Calculated properties

DFT-r2SCAN gives the (100) surface of monoclinic Mg2HfO4 in C2/m, No. 12 (15.8 Å thick layer) an IP of 6.58 eV.
DFT-r2SCAN predicts that the (11-20) surface of rhombohedral MgPb2Sn2S5 in R3m, No. 160 (6.0 Å thick layer) has an IP of 4.53 eV.
DFT-PBEsol predicts that the (100) surface of tetragonal Hg3ZnSe4 in I-42m, No. 121 (12.0 Å thick layer) has an IP of 5.94 eV.
rev-vdW-DF2 predicts that the (100) surface of tetragonal B3N2P in I-4m2, No. 119 (5.5 Å thick layer) has an IP of 4.72 eV.
MS0 gives the (110) surface of cubic NaLi2Sb in Fm-3m, No. 225 (12.0 Å thick layer) an IP of 3.82 eV.
BEEF-vdW predicts that the (100) surface of tetragonal KNaMoO2F4 in P4/nmm, No. 129 (9.0 Å thick layer) has an IP of 7.04 eV.
DFT-r2SCAN gives the (010) surface of monoclinic InGa4P4As in Cm, No. 8 (5.9 Å thick layer) an IP of 5.53 eV.
HISS predicts that the (11-20) surface of rhombohedral YZnAsO in R-3m, No. 166 (3.9 Å thick layer) has an IP of 5.26 eV.
DFT-r2SCAN gives the (11-20) surface of In2GaPSb2 in P3m1 (6.5 Å film) an IP of 4.99 eV.
DFT (LDA) gives a two-dimensional structure of trigonal zirconium tungstate in P-3m1, No. 164 (2 ML) an IP of 9.21 eV.
HSE12 predicts that the (11-20) surface of rhombohedral Al5PAsSb3 in R3m, No. 160 (6.3 Å thick layer) has an IP of 5.62 eV.
DFT (LDA) gives a two-dimensional structure of monoclinic InClBr2 in C2, No. 5 (1L) an IP of 7.66 eV.
r2SCAN+D3(BJ) predicts that the (100) surface of In2GaAsSb2 in I-4m2 (4.4 Å film) has an IP of 4.95 eV.
DFT-r2SCAN gives the (10-10) surface of hexagonal baria in P6_3/mmc, No. 194 (11.7 Å thick layer) an IP of 2.89 eV. In the lab, BaO (Fm-3m) shows an ionisation energy of 5 eV (photoemission threshold).
HISS predicts that the (001) surface of Ca2CdO3 in Immm (5.0 Å film) has an IP of 3.92 eV.
DFT-r2SCAN predicts that the (010) surface of BaPbHgO2Br2 in Cm (8.2 Å film) has an IP of 5.45 eV.
HISS gives a (110) film of CdSiSb2 (about 9 Å thick (on the ordered crystal's own axes), with Bi for the outermost Sb) an IP of 4.91 eV.
PBEsol+D3 gives a two-dimensional structure of orthorhombic SbAsTe3 in Pnma, No. 62 (2 ML) an IP of 4.61 eV.
HSE12 predicts that a (11-20) film of MgCu2Se2 (about 8 Å thick (on the ordered crystal's own axes)) has an IP of 5.58 eV.
DFT-r2SCAN gives a sheet of SnPt3S8 in P2/m (3 layers) an IP of 6.31 eV.
DFT-r2SCAN predicts that the (100) surface of orthorhombic cesium tetrabromogallate in Pnma, No. 62 (6.1 Å thick layer) has an IP of 7.27 eV.
HISS gives the (001) surface of orthorhombic BaHfSe3 in Cmcm, No. 63 (10.4 Å thick layer) an IP of 5.44 eV.
DFT-PBEsol gives the (100) surface of monoclinic hafnium dioxide in C2/m, No. 12 (5.2 Å thick layer) an IP of 7.07 eV.
N12-SX gives the (110) surface of cubic Fr2KAlCl6 in Fm-3m, No. 225 (15.0 Å thick layer) an IP of 7.05 eV.
DFT-r2SCAN gives the (010) surface of orthorhombic InGaPAs in Pmm2, No. 25 (6.1 Å thick layer) an IP of 5.09 eV.
HISS predicts that the (11-20) surface of SrHOBr in P63mc (8.3 Å film) has an IP of 7.48 eV.
DFT-HSE06 gives the (10-11) surface of zinc metagermanate ilmenite (12.4 Å thick layer) an IP of 8.17 eV.
WC gives a two-dimensional structure of InGaSeTe (remark: doubtful) an IP of 4.86 eV.
DFT-HSE06 predicts that the (110) surface of cubic K2NaIrH6 in Fm-3m, No. 225 (11.3 Å thick layer) has an IP of 5.01 eV.
r2SCAN+D3(BJ)-ATM+SOC gives the (11-20) surface of hexagonal YAuSi in P6_3mc, No. 186 (4.3 Å thick layer) an IP of 4.26 eV.
HISS gives the (010) surface of orthorhombic scandium sesquitelluride in Immm, No. 71 (8.7 Å thick layer) an IP of 5.71 eV.
DFT (LDA) gives the (010) surface of orthorhombic Cd3S2Te in Fdd2, No. 43 (19.2 Å thick layer) an IP of 5.71 eV.